DFT results

* Ru2LaGeP (No. 107), (100) slab, film 4.1 angstroms in thickness: r²SCAN mean nearest-neighbour distance 2.410 Å, film thickness measured between the outermost atomic centers 3.149 Å, shortest nearest-neighbor distance 2.274 Å
* Au3Y2La3 (No. 71), (001) slab, film 10.9 angstroms in thickness: optPBE-vdW workfunction 3.1 eV